DFT results

r2SCAN gives a Zn atom (bonded to 4 O; to 3 O without the defect; 2.83 Å from the defect) at interstitial H (charge -1; as a hydroxyl; nearest metals Zn at 2.6 Å, Zn at 2.7 Å, Zn at 2.8 Å, In at 2.9 Å and In at 3.3 Å) in a-InGaZnO4 obtained at a quenching rate of 270 K ps⁻¹ (remark: such values missed their lab check; a learned potential made the glass; metals trap two of the electrons, and in HSE06 such forms are almost never as stable as charge +1; includes a lasting rearrangement of the glass) a quadrupole coupling C_Q of ⁶⁷Zn of -33.3 MHz and a field-gradient asymmetry η of 0.62.